crystal, case, functional, maximum bond angle θ(F-Si-F) [deg]
gaseous SiCpF3, name: (cyclopentadienyl)trifluorosilane, ωB97X-D3(BJ), 108